Calculations on orthorhombic Ba₂OI₂ (space group Ibam) with r²SCAN+rVV10 yield a rms displacement along one axis at 298 K (Ba) of 0.132 Å, a rms displacement along one axis at 298 K (O) of 0.127 Å and a rms displacement along one axis at 298 K (I) of 0.148 Å.
With r2SCAN, we obtain for CoNiSi (space group Pnma) a rms displacement along one axis at 298 K (Co) of 0.066 Å, a rms displacement along one axis at 298 K (Ni) of 0.068 Å and a rms displacement along one axis at 298 K (Si) of 0.071 Å.
With r2SCAN, we obtain for tetragonal AgCuIn₂S₄ (space group I4̄2m) a rms displacement along one axis at 298 K (Ag) of 0.169 Å, a rms displacement along one axis at 298 K (Cu) of 0.141 Å, a rms displacement along one axis at 298 K (In) of 0.110 Å and a rms displacement along one axis at 298 K (S) of 0.112 Å.
Calculations on monoclinic K₂CaZrSe₄ (space group P2/m) with r²SCAN+rVV10 yield a rms displacement along one axis at 298 K (K) of 0.127 Å, a rms displacement along one axis at 298 K (Ca) of 0.099 Å, a rms displacement along one axis at 298 K (Zr) of 0.097 Å and a rms displacement along one axis at 298 K (Se) of 0.095 Å.
Calculations on KMgBO3 (space group P213) with r2SCAN yield a rms displacement along one axis at 298 K (K) of 0.119 Å, a rms displacement along one axis at 298 K (Mg) of 0.091 Å, a rms displacement along one axis at 298 K (B) of 0.091 Å and a rms displacement along one axis at 298 K (O) of 0.104 Å.
Calculations on cubic MgZn₃Se₄ (space group P4̄3m) with r2SCAN yield a rms displacement along one axis at 298 K (Mg) of 0.115 Å, a rms displacement along one axis at 298 K (Zn) of 0.117 Å and a rms displacement along one axis at 298 K (Se) of 0.102 Å.
Calculations on La2O2S (space group P63/mmc) with r2SCAN yield a rms displacement along one axis at 298 K (La) of 0.070 Å, a rms displacement along one axis at 298 K (O) of 0.086 Å and a rms displacement along one axis at 298 K (S) of 0.085 Å.
With r²SCAN+U, we obtain for tetragonal InCrSbO₆ (space group P4₂nm) a rms displacement along one axis at 298 K (In) of 0.063 Å, a rms displacement along one axis at 298 K (Cr) of 0.056 Å, a rms displacement along one axis at 298 K (Sb) of 0.054 Å and a rms displacement along one axis at 298 K (O) of 0.075 Å.
Calculations on orthorhombic CdSnSbAs (space group I2₁2₁2₁) with r²SCAN+rVV10 yield a rms displacement along one axis at 298 K (Cd) of 0.148 Å, a rms displacement along one axis at 298 K (Sn) of 0.117 Å, a rms displacement along one axis at 298 K (Sb) of 0.121 Å and a rms displacement along one axis at 298 K (As) of 0.120 Å.
Calculations on alpha-zirconium sulfate with r2SCAN yield a rms displacement along one axis at 298 K (Zr) of 0.070 Å, a rms displacement along one axis at 298 K (S) of 0.073 Å and a rms displacement along one axis at 298 K (O) of 0.115 Å.
With r²SCAN+rVV10, we obtain for orthorhombic neodymium(III) telluride (space group Pnma) a rms displacement along one axis at 298 K (Nd) of 0.094 Å and a rms displacement along one axis at 298 K (Te) of 0.095 Å.
Calculations on monoclinic Sr₂Bi₂O₅ (space group P2₁/c) with r2SCAN yield a rms displacement along one axis at 298 K (Sr) of 0.101 Å, a rms displacement along one axis at 298 K (Bi) of 0.088 Å and a rms displacement along one axis at 298 K (O) of 0.113 Å.
With r2SCAN, we obtain for trigonal barium zincate (space group P3₁21) a rms displacement along one axis at 298 K (Ba) of 0.097 Å, a rms displacement along one axis at 298 K (Zn) of 0.087 Å and a rms displacement along one axis at 298 K (O) of 0.109 Å.
With r²SCAN+U+rVV10, we obtain for monoclinic LiCrBr₄ (space group P2/m) a rms displacement along one axis at 298 K (Li) of 0.164 Å, a rms displacement along one axis at 298 K (Cr) of 0.103 Å and a rms displacement along one axis at 298 K (Br) of 0.118 Å.
With r2SCAN, we obtain for Rb2NaAl3F12 (space group P21/m) a rms displacement along one axis at 298 K (Rb) of 0.149 Å, a rms displacement along one axis at 298 K (Na) of 0.112 Å, a rms displacement along one axis at 298 K (Al) of 0.082 Å and a rms displacement along one axis at 298 K (F) of 0.119 Å.
With r2SCAN, we obtain for monoclinic Sr₆GaRu₂O₁₂ (space group C2/m) a rms displacement along one axis at 298 K (Sr) of 0.080 Å, a rms displacement along one axis at 298 K (Ga) of 0.061 Å, a rms displacement along one axis at 298 K (Ru) of 0.054 Å and a rms displacement along one axis at 298 K (O) of 0.094 Å.